Calculated properties

- HfSiC2 in P3m1: DFT-PBE E_form -0.11 eV atom⁻¹
- Zn2CaP2 in P-3m1, +3% biaxial strain in the (10-10) plane: MACE-MPA-0+D3(BJ) (machine-learned potential) total energy per atom referenced to zero strain 14.70 meV atom⁻¹, mean in-plane stress σ_∥ (positive = tensile) 3.987 GPa
- Ni2GeSi2 in I4/mmm: DFT-PBE mean density of states in a window of roughly ±0.2 eV centred on E_F 0.464 states/eV per atom
- Ti4Ca2SrBaO12 in I4/mmm, +2% biaxial strain in the (001) plane: DFT-PBE lattice strain Δd/d_0 of the (001) planes -1.169 %